| crystal | symmetry | case | functional | maximum phonon energy [meV] |
|---|---|---|---|---|
| Ho2NiAs2 | P63/mmc | - | r²SCAN | 34 |
| NiLaP | P63/mmc, no. 194 | - | r²SCAN | 40 |
| La2Ru5Ga9 | I4/mmm | - | r²SCAN | 34 |
| ZrNiP2 | P4/nmm | - | r²SCAN | 46 |
| Ru7Mo | P-6m2, no. 187 | - | r²SCAN | 33 |
| zircon-type ScVO4 | I41/amd | electrons | PBEsol on HSE06 bands | 122 |
| GaTi4C3 MAX phase | - | - | r²SCAN | 90 |
| Ru3Ta | I4/mmm, no. 139 | - | r²SCAN | 29 |
| Ga4MgYb | P-6m2, no. 187 | - | r²SCAN | 29 |
| In3Ir2Y3 | P-62m, no. 189 | - | PBEsol + SOC | 24 |
| Ti3Ir2Ga3 | P-62m | - | PBEsol + SOC | 42 |
| TiAl3-type InPd3 | - | - | r²SCAN | 25 |
| Rh4Zr3 | R-3, no. 148 | - | r²SCAN | 28 |
| vulcanite CuTe | Pmmn, no. 59 | - | PBEsol + SOC | 27 |
| CuPtBa2 | R3m, no. 160 | - | PBEsol + SOC | 21 |
| Ni3La7 | P63mc, no. 186 | - | r²SCAN | 17 |
| RuNdSi2 | P21/m, no. 11 | - | r²SCAN | 58 |
| Rh5TiMg2B2 | P4/mbm, no. 127 | - | r²SCAN | 79 |
| rock-salt CdTe | Fm-3m, no. 225 | - | PBEsol + SOC | 16 |
| FeB-type HfSi | Pnma | - | PBEsol + SOC | 52 |
| ZrCuSiAs | P4/nmm | - | r²SCAN | 41 |
| Pt8Ti | I4/mmm, no. 139 | - | r²SCAN | 29 |
| In3Pt2PdY3 | P-62m, no. 189 | - | r²SCAN | 24 |
| Cu4CaP2 | P42/mnm, no. 136 | - | r²SCAN | 43 |